Computed values

Compound & Case & Theory & Remark & Result \\
\hline
amorphous SiO2 with a surface OH density of 4.1 nm⁻² & band of the rock of CH3 bonded to C (mixed with the C-C stretch of CH2 bonded to C and Si; the lower in wavenumber of 2 such; one mode per cell) at the reacting site after the step O-H* + Si(nPr)Cl3 → O-Si(nPr)Cl2* + HCl, 1.5 nm² cell & DFT-PBEsol & such values missed their lab check in r2SCAN+rVV10; one small patch, and a learned potential made the glass; the product may have lower forms & harmonic wavenumber 891 cm-1 \\
H-covered Si(001)-2×1 & band of the wag of BH2 bonded to Ge and Si (one mode per cell) at the reacting site after the step BH3(g) + H* → BH2* + H2(g) (at a surface Ge atom next to Si), 2.4 nm² cell & r²SCAN+rVV10 & the product may have lower forms & harmonic wavenumber 807 cm-1; harmonic wavenumber with D in place of H 615 cm-1 \\